Simulation summary

When the formation of the C2H4⁺/GaBr3⁻ ion pair in electron collisions with free GaBr3(C2H4) molecules is calculated with CCSD(T)//ωB97X-D3(BJ) (remark: not checked against measurements), the 0 K thermochemical limit for the reaction is 8.86 eV.
When the gas-phase dissociative electron attachment e⁻ + Si(vinyl)Cl2 → Si(vinyl)Cl⁻ + Cl is calculated with r²SCAN-D4//ωB97X-D3(BJ) (remark: not checked against measurements), the 0 K thermochemical limit for the reaction is 2.18 eV.
When the gas-phase dissociative ionization e⁻ + EtOH → CH2CH2OH + H⁺ + 2 e⁻ (parent molecule: ethanol) is calculated with B2GP-PLYP-D3(BJ)//ωB97X-D3(BJ) (remark: this method's mean absolute error is over its lab check's limit), the 0 K thermochemical limit for the reaction is 17.81 eV.
When the gas-phase dissociative electron attachment e⁻ + CdMe2 → CdMe + CH3⁻ is calculated with ωB97M-V//ωB97X-D3(BJ) (remark: not checked against measurements), the 0 K thermochemical limit for the reaction is 2.70 eV.
When the electron-induced dipolar dissociation of gaseous AlH2(NH2) into H⁻ and AlH(NH2)⁺ is calculated with CCSD(T)//ωB97X-D3(BJ) (remark: not checked against measurements), the 0 K thermochemical limit for the reaction is 9.80 eV.
We ran CCSD(T)//ωB97X-D3(BJ) on the gas-phase dissociative ionization e⁻ + pyrrole → C4H4N (SMILES C1=C[N]C=C1) + H⁺ + 2 e⁻ and found that its 0 K thermochemical limit for the reaction is 17.62 eV.
We ran B2GP-PLYP-D3(BJ)//ωB97X-D3(BJ) on the gas-phase dissociative electron attachment e⁻ + SeMe(NHMe) → SeMe + NHMe⁻ (remark: not checked against measurements) and found that its 0 K thermochemical limit for the reaction is 1.82 eV.
When the gas-phase dissociative ionization e⁻ + AlCpH → AlCp⁺ + H + 2 e⁻ is calculated with r²SCAN-D4//ωB97X-D3(BJ) (remark: not checked against measurements), the 0 K thermochemical limit for the reaction is 8.73 eV.